First-principles data

AsLi3SSe3 [Cm] | hybrid DFT (HSE06) | average volume per atom 23.0 Å³ per atom
Cd4SnS5 [Imm2] | DD-r2SCANH | theoretical lowest direct band-gap energy E_dir 2.500 eV
CaInLi2S4 [I-42m] | hybrid DFT (HSE06) | mean density of states in a window of roughly ±0.2 eV centred on E_F 0.628 states/eV per atom
In4P3Sb [R3m] | DFT (PBEsol) | C44 23.51 GPa | Poisson's ratio ν_H in the Hill approximation 0.303 | empirically predicted hardness H_V 3.977 GPa | longitudinal wave velocity of the polycrystalline aggregate 4.284 km/s | v_t (polycrystal) 2.277 km/s | Debye characteristic temperature from elastic data 250.9 K
Mg4NaSb3 [R-3m] | PET-MAD-S 1.6+D3(BJ) (machine-learned potential) | compression modulus 32 GPa
Sn4SeTe3 [R-3m], on the lattice of Pb4SeTe3 | hybrid DFT (HSE06) | theoretical VBM–CBM gap 0.35 eV
NbPt2Zn [P4/mmm] | PET-OMat-S (machine-learned potential) | highest phonon frequency at q = 0 for the cell used in the calculation 233.1 cm-1 | ΔE_mix vs. P4/mmm NbPt and P4/mmm ZnPt 244.5 meV per atom
BaO6PbW [P312] | DFT (PBEsol) | min. optical phonon freq. at Γ (imag. as negative) 28.70 cm-1 | one-third of the trace of the high-frequency dielectric tensor 5.073 | long-wavelength refractive index n_∞ averaged over polarisation directions 2.252
PtS6Se2 [C2/m] | r2SCAN+D3(BJ) | average volume per atom 20.8 Å³ per atom
dihafnium nitride (Hf2N) [I41/amd] | optPBE-vdW | mean density of states in a window of roughly ±0.2 eV centred on E_F 0.453 states/eV per atom | total energy with respect to the P-3m1 structure 26.47 meV per atom
Re5Ga [Cmmm], -1.5% biaxial strain in the (100) plane | DFT (PBEsol) (remark: without LO-TO splitting) | highest optical phonon frequency at Γ 224 cm-1
CaIn2O4 [Fd-3m] | DFT-LDA | average volume per atom 14.0 Å³ per atom